Simulation summary

We ran r2SCAN on an O atom (bonded to 4 Zn; 2.95 Å from the defect) at an O vacancy holding one H (charge +1; as H on metal; the missing O was bonded to 1 In and 2 Zn; nearest metals Zn at 1.8 Å, In at 2.0 Å, Zn at 2.6 Å, Zn at 3.4 Å and Zn at 3.4 Å) in amorphous In-Ga-Zn-O (In:Ga:Zn = 2:1:3) (remark: such values missed their lab check; a learned potential made the glass; the sign means little, as η is near 1) and found that its ¹⁷O quadrupole coupling constant (C_Q) is -1.00 MHz and its η (EFG) is 0.91.
We ran r2SCAN molecular dynamics on a recoiling O atom in InGaZnO4 (layered, Ga/Zn-ordered structure, axes b < a < c, bonded to 1 Ga and 3 In, 182-atom cell at 0 K, kicked along [-0.05 1 0.05], 39° from pointing at a bonded neighbour, on a line that passes 0.5 Å from the O atom 3.3 Å ahead) (remark: this method missed its lab check in oxides; may be off, as a trajectory didn't conserve energy well; may depend on the k-points and the cell's size; from the kinematics of one head-on collision with a free atom) and found that its minimum incident Xe ion energy to transfer the threshold displacement energy (any surviving defect) is 38.7 eV and its minimum electron kinetic energy to reach the recoil threshold for any residual lattice damage is 99.7 keV.
We ran TASK on one C atom replacing Si in the vicinity of the SiO₂/4H-SiC(1-100) interface (interface 2, site 0.3 Å inside 4H-SiC, with 3 C and 1 O nearest neighbours bonded) (remark: one site in one model; shallow levels aren't counted; includes a wider rearrangement of the stack) and found that its favored charge state with the Fermi energy at the 4H-SiC VBM is 2 e and its most stable charge state when EF lies at the CBM of 4H-SiC is -1 e.
When the reaction GaCH3(g) + H* → GaH(CH3)* (insertion in a surface bond) at a surface Ge atom on H-covered Ge(111) (1.25 nm² cell) is calculated with r2SCAN+rVV10, the interatomic distance of the newly created Ga-Ge bond in the reaction product is 2.43 angstrom and the interatomic distance of the newly created Ga-H bond in the reaction product is 1.56 angstrom.
When Cr on Zr's site in monoclinic ZrO2 (P21/c) (charge 0, spin 1, about C1 symmetry, nucleus: Zr with 7 O at 2.04 to 2.28 Å, 3.1 Å from the atom with the most spin) is calculated with PBEsol on HSE06 geometries, the integrated spin magnetization in the atom's Voronoi volume is 0.008 electrons.
We ran optB88-vdW//rev-vdW-DF2 on the reaction I2* → 2 I* on Mo/Si-terminated tetragonal MoSi2(110) (remark: the same calculation in rev-vdW-DF2 missed its lab check; no saddle, as the path falls straight to the products; a reactant or product has no intact minimum) and found that its Ea,app along the proposed path (gas-phase reactant as reference) is -1.57 eV.
We ran r2SCAN with semicore states on an In atom (bonded to 5 O at 2.10 to 2.20 Å) in amorphous In2O3 (defect-free, quenched sample 6) (remark: such values missed their lab check, which had only other elements; a learned potential made the glass) and found that its QCC C_Q for In-115 is -200 MHz.
We ran r2SCAN on an O atom (bonded to 1 Ga and 3 Zn; 3.14 Å from the defect) at interstitial H (charge -1; as H on metal; nearest metals Zn at 1.6 Å, Zn at 1.8 Å, Zn at 2.6 Å, Ga at 2.9 Å and Ga at 3.4 Å) in amorphous In-Ga-Zn-O (In:Ga:Zn = 1:3:6) (remark: not checked against measurements; a learned potential made the glass; usually not the lowest form at this charge; includes a lasting rearrangement of the glass; without the cell's charged background, about 0.2 eV higher per unit of positive charge; with the core hole its sign may differ) and found that its O 1s binding energy shift without final-state effects, relative to the O average in the defect-free film is 0.62 eV and its initial-state O 1s core-level binding energy shift relative to the same atom in the defect-free structure is 0.23 eV.
When the aqueous cleavage of the Si-C bond of Si(OH)2F-CH2SiH3 (a cluster model of SiC or SiCO) by HF with H3O⁺ (microsolvated by 3 additional H2O, c(preassociated etchant) = 1 mol/L, associative path) is calculated with ωB97M-V/SMD//B3LYP-D4 (remark: this method missed its lab check), the ΔGRC relative to isolated reactants (T = 25 °C) is 28.7 kJ mol⁻¹, the free energy of TS1 (Si–F formation with H transfer) relative to the isolated reactants at 25 °C is 56.7 kJ mol⁻¹, the Gibbs free energy change for forming the intermediate adduct from the separated reactants at 25 °C is 38.4 kJ mol⁻¹, the Gibbs energy of the Si–C cleavage/H-transfer transition state (TS2) at 25 °C measured from the reactants at infinite separation is 149.2 kJ mol⁻¹ and the relative Gibbs energy of the post-reaction complex (25 °C, separated reactants as zero) is -68.7 kJ mol⁻¹.
We ran r2SCAN on r2SCAN+rVV10 geometries on an N atom (bonded to 3 H, and to Hf of the surface; donating an H bond to F) of intact adsorbed NH3 on fluorinated monoclinic HfO₂(-111) with a surface F density of 18.3 × 10¹⁴ cm⁻² (surface coverage 0.76 nm⁻²) (remark: the surface is metastable, as it has a lower form; a bond of the surface opens) and found that its Bader atomic charge q(N) in the electronic ground state is -1.29 e, its Bader charge on core-ionised N, counting the hole's positive charge is -1.32 e and its Bader electrons gained by the adsorbate upon core-hole creation (overestimates the charge transfer) is 0.18.
When H in an interstitial position next to H in an interstitial position (Hᵢ–Hᵢ) in gallium phosphide (charge 0, D2d symmetry, local vibrational mode: the 2nd highest of 3, mainly a rattling of the whole H2 molecule, 2-fold degenerate) is calculated with PBEsol at r2SCAN's lattice, the harmonic vibrational frequency (64-site supercell, single k-point) is 785 cm⁻¹.
We ran HSE06 on Ni incorporated on the In sublattice (Ni_In) in InAl₃P₄ (No. 215) (ordered alloy) and found that its Ni–P nearest-neighbour bond length for charge 0 is 2.31 angstrom, its Δr(Ni) from the lattice site, q = 0 is 0.01 angstrom, its Ni–P nearest-neighbour bond length for charge -1 is 2.34 angstrom, its Δr(Ni) from the lattice site, q = -1 is 0.11 angstrom, its Ni–P nearest-neighbour bond length for charge -2 is 2.32 angstrom and its Δr(Ni) from the lattice site, q = -2 is 0.05 angstrom.
When MoO₂F₂* + B* → MoO₂F* + BF* over Mo(110) at an B precoverage of 23.2 per nm² (surface cell area 1.12 nm²) is calculated with RPBE//rev-vdW-DF2, the activation energy Ea (reference: reactants adsorbed separately) is 1.23 eV and the ΔETS relative to the clean surface (gas-phase reference for both) is 1.62 eV.
We ran r2SCAN on an O atom (bonded to 2 In and 2 Zn; 3.29 Å from the defect) at interstitial H (charge -1; as H on metal; nearest metals Zn at 1.6 Å, Zn at 1.7 Å, Zn at 3.2 Å, Zn at 3.2 Å and Zn at 3.2 Å) in amorphous indium zinc oxide with an atomic In:Zn ratio of 1:2 (remark: such values missed their lab check; a learned potential made the glass; usually not the lowest form at this charge) and found that its ¹⁷O quadrupole coupling constant (C_Q) is 4.60 MHz and its η (EFG) is 0.21.
When an O atom (neighbours Ga at 1.80 Å (which has 3 O), Ga at 1.95 Å (5 O), Zn at 1.95 Å (4 O); 2.7 Å from the defect) at an O vacancy (charge +2; the missing O was bonded to 1 In, 1 Ga and 1 Zn; nearest metals Ga at 2.4 Å, Zn at 2.6 Å, In at 2.6 Å, Ga at 2.8 Å and Ga at 2.9 Å) in amorphous In-Ga-Zn-O (In:Ga:Zn = 1:4:1) is calculated with LAK on r2SCAN geometries (remark: such values missed their lab check; a learned potential made the glass), the ¹⁷O quadrupole coupling constant (C_Q) is 6.41 MHz and the η (EFG) is 0.46.
When titanium nitride(243) surface (No. 225) (N-ended (111) vicinal, unreconstructed, ground-state edge termination (PBEsol, chemical potentials halfway between the elemental limits), lowest-coordinated N with CN = 3, 1 N atom missing per step period relative to bulk plus terraces) is calculated with PBEsol (remark: not checked against measurements), the surface energy σ (chemical potentials midway between the pure elements' limits) is 3.13 J/m2.
We ran HSE06 on a N-on-O antisite next to a N-on-O antisite (N_O–N_O) in sinoite (disilicon dinitride oxide) (charge -1, spin 1/2, about Cs symmetry, nucleus: Si with 4 N at 1.70 to 1.73 Å, 1.7 Å from the atom with the most spin, mean of 2 alike) (remark: this charge is never the stable one; the isotropic part lacks core polarization) and found that its Fermi-contact hyperfine coupling a for silicon-29 is 33.2 MHz and its axial spin-dipolar term b of the ²⁹Si A-tensor (A∥ = a_iso + 2b) is -0.84 MHz.
When a shorted capacitor of polar (Pca21) Hf0.5Zr0.5O2 (001) between O-ended IrO2(100) electrodes (8 cation planes thick, ordered alloy, rutile IrO2 strained to fit the film, abrupt single-domain model, polarization counted from cubic fluorite, with 1/2 O removed and 1/2 F added for each outermost cation at its top interface, polarized toward the top interface) is calculated with PBEsol on r2SCAN+rVV10 geometries (remark: not checked against measurements; an electrode reconstructed; the film became distorted at an interface), the out-of-plane E-field in the film (negative if depolarizing) is -9.1 MV/cm.
When an O atom (bonded to Mo; accepting an H bond from N; one of 2 alike) of intact adsorbed MoO2Cl2 on AlN(10-10), with one NH2 on each top Al and one H on each top N (coverage 1.08 per nm²) is calculated with PBEsol ΔSCF on r2SCAN+rVV10 geometries (remark: its lab check passed, but had no case like this; less sure, as electrons probably drifted into a level that the hole pulls down), the binding energy Eb of the oxygen 1s level with respect to the vacuum level of the surface without adsorbates (calibrated to one measured line) is 534.77 eV.
When an As vacancy next to Si incorporated on the Ga sublattice (V_As–Si_Ga) in gallium arsenide (charge 0, Cs symmetry, local vibrational mode: the highest of 3) is calculated with r2SCAN, the isotopic shift Δν in the harmonic approximation (³⁰Si relative to ²⁸Si at the Si atom of the defect) is -7.5 cm⁻¹.
We ran HSE06 ΔSCF on r2SCAN+rVV10 geometries on a C atom (bonded to H, O and 2 C) of intact adsorbed AlMe2(OiPr) on a-Al₂O₃ with F coverage of 7.2 nm⁻² (surface coverage 0.90 nm⁻²) (remark: its lab check passed, but had no case like this; one small patch, and a learned potential made the glass; the surface is metastable, as it has a lower form; a bond of the surface opens) and found that its binding energy Eb of the carbon 1s level with respect to the vacuum level of the surface without adsorbates (calibrated to one measured line) is 292.83 eV.
We ran r2SCAN with HSE06 band edges on Be incorporated on the Ta sublattice (Be_Ta) in tantalum(V) nitride (No. 63) (Wyckoff position 8f, coordinated by 6 N at 2.09 Å on average, all Δμ = 0) (remark: not checked against measurements) and found that its formation energy with the Fermi level at midgap is 4.87 eV and its favoured charge state with the Fermi energy at the middle of the band gap is 1 e.
We ran PBEsol on HSE06 geometries on Sc incorporated on the Si sublattice next to a C-on-Si antisite (Sc_Si–C_Si) in 4H-silicon carbide (4H polytype, Si(h) and Si(k) sites, q = 0, S = 1/2, symmetry ~Cs) and found that its spin population summed over all C atoms is 0.92 electrons, its spin population summed over all Sc atoms is 0.01 electrons and its spin population summed over all Si atoms is 0.07 electrons.
When Y_Ta in a-Ta₄₀W₃₅Si₂₅ (averaged over sites) is calculated with r2SCAN (remark: not checked against measurements; a learned potential made the glass; only 2 sites gave a value), the E_sub (vs. bulk Y and bulk Ta) is 1.49 eV.